## monoclinic Ti4CuSi4 [C2/m]
r2SCAN results
L* (CIELAB colour): 75
a* coordinate in CIELAB color space: 0.00
yellowness (b*): 5
C* value in CIELAB color space: 5

## rhombohedral NiTiF6 [R-3]
r2SCAN+U results
magnetization M: 0.00 μ_B/atom

## tetragonal Ni7AlAs2Te2 [I4/mmm]
r2SCAN results
density of states at the Fermi level with spin-orbit coupling: 0.31 per eV per atom

## cubic K2CdNiF6 [Fm-3m]
r2SCAN+U results
average K Bader charge: 0.90 e
average Cd Bader charge: 1.50 e
average Ni Bader charge: 1.49 e
average F Bader charge: -0.80 e